Calculated properties

At the r²SCAN level, tetragonal SrAu2Sn2 [P4/nmm, no. 129] (remark: doubtful) shows a density of states within about 0.2 eV of the Fermi level of 0.417 states/eV per atom. According to TM, the (10-10) facet of trigonal Pd2Cu7 [P-31m, no. 162] (7.8 Å slab) has a density of states within about 0.2 eV of the Fermi level of 0.386 states/eV per atom. According to r²SCAN, the (010) facet of monoclinic Ca6O5F [C2/m, no. 12] (10.1 Å slab) has a density of states within about 0.2 eV of the Fermi level of 0.182 states/eV per atom. At the HSE06 level, the (001) facet of tetragonal Ta2Cr [I4/mmm, no. 139] (19.3 Å slab) shows a density of states within about 0.2 eV of the Fermi level of 0.647 states/eV per atom. According to HSE06, the (110) facet of tetragonal SrRhAuGa2 [P4/nmm, no. 129] (8.7 Å slab) (remark: doubtful) has a density of states within about 0.2 eV of the Fermi level of 0.314 states/eV per atom. At the r²SCAN level, a (110) film of HfCu2In (about 9 Å thick) shows a density of states within about 0.2 eV of the Fermi level of 0.418 states/eV per atom. At the r²SCAN+D3(BJ)+SOC level, the (010) facet of orthorhombic Sc6IrAg5 [Cmmm, no. 65] (7.1 Å slab) shows a density of states within about 0.2 eV of the Fermi level of 0.875 states/eV per atom. At the HISS level, the (100) facet of tetragonal Ag8Al [I4/mmm, no. 139] (12.8 Å slab) (remark: doubtful) shows a density of states within about 0.2 eV of the Fermi level of 0.227 states/eV per atom. At the r²SCAN level, the (001) facet of orthorhombic Mg5ZnGa6 [Immm, no. 71] (12.7 Å slab) (remark: doubtful) shows a density of states within about 0.2 eV of the Fermi level of 0.330 states/eV per atom. According to PBEsol, the (0001) facet of hexagonal Ca3Sn [P6_3/mmc, no. 194] (8.3 Å slab) has a density of states within about 0.2 eV of the Fermi level of 0.561 states/eV per atom. According to optB86b-vdW, the (001) facet of orthorhombic Fe5Co6Ga [Immm, no. 71] (17.9 Å slab) has a density of states within about 0.2 eV of the Fermi level of 0.699 states/eV per atom, a spin polarisation near the Fermi level of -50.33 % and a largest spin moment on one atom of 2.816 μB. According to HSE06, tetragonal MoB has a density of states within about 0.2 eV of the Fermi level of 0.271 states/eV per atom.